| compound | symmetry | case | functional | longest distance from Ti to its first shell of neighbours [Å] | mean transverse strain [%] |
|---|---|---|---|---|---|
| TiVO4 | Cmmm, no. 65 | -3% axial strain in the [010] direction | PBE | 1.960 | 0.485 |